Simulation summary

(10-10) ZrTi surface in P-3m1, trigonal, 7.9 Å thick film by optB86b-vdW => E<sub>vac</sub> − E<sub>F</sub> 4.00 eV
(11-20) L11 CuNi surface, 8.7 Å thick film by GGA-PBE => E<sub>vac</sub> − E<sub>F</sub> 4.48 eV
(111) face-centered cubic elemental tin surface, 8.2 Å thick film by LDA => E<sub>vac</sub> − E<sub>F</sub> 3.93 eV; vs experiment: Sn (I41/amd): work function 4.38 eV (clean surface in vacuum)
α-ZrSi in Pnma, (100) surface, 3.5 Å film by GGA-PBE => E<sub>vac</sub> − E<sub>F</sub> 3.04 eV
FePtNi2 in Imma, (110) surface, 4.2 Å film by GGA-PBEsol => E<sub>vac</sub> − E<sub>F</sub> 5.25 eV
(11-20) VWCN surface in R3m, rhombohedral, 9.1 Å thick film by GGA-PBEsol => E<sub>vac</sub> − E<sub>F</sub> 4.63 eV
Ti (titanium) in Fm-3m, cubic, (001) facet, 6.2 Å thick film by LDA => E<sub>vac</sub> − E<sub>F</sub> 3.97 eV; vs experiment: Ti (P63/mmc): work function 4.33 eV (approximate)
Bi (elemental bismuth), thin (0001)-oriented layer, roughly 8 Å in thickness, outermost Bi sites occupied by Sb by GGA-PBEsol (remark: doubtful) => E<sub>vac</sub> − E<sub>F</sub> 4.73 eV